{"compound": "a single Cu adatom at an A step (with a square microfacet), with Ag in every second site of its edge, of Cu(111)", "method": "r2SCAN+rVV10", "remark": "the added element's arrangement is assumed", "step attachment energy at the ascending step edge, relative to the terrace (negative if bound to the step) [eV]": -0.580}